Simulation summary

According to HSE06, a F–vacancy defect pair (FO–VO) in monoclinic O₂Zr (space group P2₁/c) (charge 0, spin 1/2, on the O site with 4 Zr at a mean 2.21 Å and the O site with 3 Zr at a mean 2.09 Å, about C1 symmetry, nucleus: Zr with 7 O at 2.04 to 2.29 Å, 5.81 Å from the atom with the most spin) (remark: not checked against measurements) has a quadrupole coupling eQVzz/h of ⁹¹Zr of -24.1 MHz and a field-gradient asymmetry η of 0.12.